Calculations on tetragonal O5 Pd2 Y2 (P42/m) (on the lattice of Y2Co2O5) with r2SCAN yield a K_0 of 233 GPa.
With PBEsol, we obtain for Sc5Ag4Li (P4/mmm) a K_0 of 71 GPa.
With r2SCAN, we obtain for tetragonal Ba1 La1 S5 Ti2 (P4/mmm) a K_0 of 77 GPa.
Calculations on tetragonal Li3 Nb1 O8 (I-42m) with r2SCAN yield a K_0 of 56 GPa.
With SevenNet-l3i5 (machine-learned potential), we obtain for monoclinic Au1 Bi1 O2 (C2/m) a K_0 of 41 GPa.
Calculations on trigonal Ge4 Ni6 Pd1 (P3m1) with MACE-MPA-0 (machine-learned potential) yield a K_0 of 139 GPa.
With PET-MAD-S 1.6+D3(BJ) (machine-learned potential), we obtain for monoclinic As1 Cl2 Sb1 Te2 (Cm) a K_0 of 18 GPa.
With SevenNet-l3i5 (machine-learned potential), we obtain for trigonal Ac1 Ag1 O6 Te1 (P312) a K_0 of 105 GPa.